First-principles data

Formula, System, Theory, Lattice constant a [Å], Lattice constant b [Å], Lattice constant c [Å], Mean distance from the doped site to its 5 nearest neighbours [Å], Change in volume per atom [%]
α-Mg2C3, "Fe(Mg), 1 in 16", DFT-HSE06, 5.259, 6.391, 3.709, 2.238, -0.544